First-principles data

Formula; Space group; Case; Method; Remark; Substitutional energy [eV]
rhombohedral Fe6Si; R-3m; cobalt-for-iron substitution (Co_{Fe}) (next to 8 Fe), substitution level 1/24; PET-OMat-S (machine-learned potential); -; 0.1
tetragonal barium zirconium oxide (BaZrO3); I4/mcm; chromium-for-zirconium substitution (Cr_{Zr}), substitution level 1/8; HSE06; doubtful: it includes the strain energy of another functional's geometry; 5.7
orthorhombic MgScTiS4; Imma; cobalt-for-titanium substitution (Co_{Ti}), substitution level 1/4; PET-OMat-S (machine-learned potential); -; 2.9
tetragonal Ca3In12Sn; P4/mmm; magnesium-for-indium substitution (Mg_{In}) (site 3 of 5), substitution level 1/24; SevenNet-l3i5 (machine-learned potential); -; 0.1
tetragonal KBa3Nb4O12; P4/mmm; nitrogen-for-oxygen substitution (N_{O}) (site 3 of 3), substitution level 1/24; HSE06; doubtful; 2.8
zircon-type lutetium vanadate; -; gold-for-vanadium substitution (Au_{V}), substitution level 1/8; mBEEF; doubtful: it includes the strain energy of another functional's geometry; 12.0
δ-Sb2Te; -; phosphorus-for-antimony substitution (P_{Sb}) (site 2 of 3), substitution level 1/24; r2SCAN+rVV10; -; 0.8
L12 AuCu3; Pm-3m; iron-for-copper substitution (Fe_{Cu}), substitution level 1/24; r2SCAN; -; 0.6
triclinic ordered GaP0.5Sb0.5; P1; indium-for-gallium substitution (In_{Ga}) (site 4 of 6), substitution level 1/12; optB88-vdW; doubtful: it includes the strain energy of another functional's geometry; 0.4
trigonal In5AlN2As4; P3m1; silicon-for-arsenic substitution (Si_{As}) (site 1 of 4), substitution level 1/12; r2SCAN+rVV10; -; 1.5
Ta2NbW3C6; Cm; Mo substituting for W (site 2 of 3), 1 in 6; PBEsol; -; 0.0
Nb4AlC2P; P-6m2; Si substituting for Al, 1 in 4; r2SCAN; -; 0.1
tetragonal CuAl5; P4/mmm; silicon-for-aluminum substitution (Si_{Al}) (site 1 of 3), substitution level 1/20; HSE06; doubtful: it includes the strain energy of another functional's geometry; 0.6
rhombohedral Cd3HgS3Se; R3m; aluminum-for-mercury substitution (Al_{Hg}), substitution level 1/4; r2SCAN; -; -1.4
cubic zinc telluride (ZnTe); F-43m; beryllium-for-zinc substitution (Be_{Zn}), substitution level 1/16; LDA; doubtful: it includes the strain energy of another functional's geometry; 0.1
Ni3InC; R-3m; N substituting for C, 1 in 7; rev-vdW-DF2; doubtful: it includes the strain energy of another functional's geometry; -0.5
Pt3Si; Pnma; Ga substituting for Si, 1 in 8; N12; doubtful: it includes the strain energy of another functional's geometry; 0.5
rhombohedral ordered Hf0.875Ti0.125C; R-3m; zirconium-for-hafnium substitution (Zr_{Hf}) (site 2 of 4), substitution level 1/21; PET-OMat-S (machine-learned potential); -; 0.2
cubic LaYRu4; F-43m; manganese-for-ruthenium substitution (Mn_{Ru}), substitution level 1/16; PET-OMat-S (machine-learned potential); -; -0.2
orthorhombic ordered Cd0.375Zn0.625Te; Pmm2; iodine-for-tellurium substitution (I_{Te}) (site 5 of 6), substitution level 1/16; TM; doubtful: it includes the strain energy of another functional's geometry; 0.8
ZrCu2Zn10; P-1; Au substituting for Zn (10-fold site), 1 in 20; r2SCAN; -; -0.2
cinnabar-type mercury(II) selenide; -; germanium-for-selenium substitution (Ge_{Se}), substitution level 1/12; HSE06+D3(BJ); doubtful: it includes the strain energy of another functional's geometry; 2.2
gamma-titanium monoaluminide; -; silver-for-aluminum substitution (Ag_{Al}), substitution level 1/16; vdW-DF-cx; doubtful: it includes the strain energy of another functional's geometry; 0.8
Y5AgZn2; Fmmm; Cd substituting for Zn, 1 in 8; r2SCAN; -; 0.2